formula; symmetry; theory; inverse range of the screening [Å⁻¹]
orthorhombic Ag₂O₃Si; No. 19; a fit to the RPA's screening (on r2SCAN's bands); 1.39
tetragonal OSTh; No. 129; a fit to the RPA's screening (on r2SCAN's bands); 1.41
orthorhombic AgCdGaTe₃; No. 20; a fit to the RPA's screening (on r2SCAN's bands); 1.15
MgMoN2; P63/mmc; a fit to the RPA's screening (on r2SCAN's bands); 1.50
ilmenite-type CuO₃V; No. 148; a fit to the RPA's screening (on r2SCAN's bands); 1.41
Ba2TaN3; C2/c; a fit to the RPA's screening (on r2SCAN's bands); 1.30
Cs2PbBr6; Fm-3m; a fit to the RPA's screening (on r2SCAN's bands); 1.16
monoclinic Bi₂MgO₄; No. 12; a fit to the RPA's screening (on r2SCAN's bands); 1.32
monoclinic O₈SnTi₃; No. 10; a fit to the RPA's screening (on r2SCAN's bands); 1.44
orthorhombic BF₇Sn₂; No. 62; a fit to the RPA's screening (on r2SCAN's bands); 1.27
ZnBeSi2N4; I-4; a fit to the RPA's screening (on r2SCAN's bands); 1.48
tetragonal AgInMg₂Te₄; No. 121; a fit to the RPA's screening (on r2SCAN's bands); 1.11
Li2BaSnS4; I-42m; a fit to the RPA's screening (on r2SCAN's bands); 1.21
monoclinic Ag₂GeHgS₂Se₂; No. 5; a fit to the RPA's screening (on r2SCAN's bands); 1.23
orthorhombic F₂Mg; No. 61; a fit to the RPA's screening (on r2SCAN's bands); 1.50
monoclinic AuBiO₂; No. 11; a fit to the RPA's screening (on r2SCAN's bands); 1.31
monoclinic ordered MgSnSb₁.₅P₀.₅; No. 5; a fit to the RPA's screening (on r2SCAN's bands); 1.10
kesterite Ag₂Se₄SiZn; -; a fit to the RPA's screening (on r2SCAN's bands); 1.22
kyawthuite (BiO₄Sb); No. 15; a fit to the RPA's screening (on r2SCAN's bands); 1.38
hexagonal CdK₆O₄; No. 186; a fit to the RPA's screening (on r2SCAN's bands); 1.31
trigonal Br₂SeSr₂; No. 164; a fit to the RPA's screening (on r2SCAN's bands); 1.19
tetragonal ordered BeSn₀.₅Ge₀.₅P₂; No. 82; a fit to the RPA's screening (on r2SCAN's bands); 1.26
orthorhombic CaO₄Sc₂; No. 62; a fit to the RPA's screening (on r2SCAN's bands); 1.46
triclinic B₂Ga₂H₂O₁₈P₄Rb₂; No. 1; a fit to the RPA's screening (on r2SCAN's bands); 1.43